compound & symmetry & functional & average Bader volume of K [Å^3] & average Bader volume of Tm [Å^3] & average Bader volume of Bi [Å^3] & average Bader volume of S [Å^3] \\
\hline
monoclinic Bi2K3S6Tm & C2/m & r2SCAN+rVV10 & 20.7 & 14.7 & 21.9 & 32.0 \\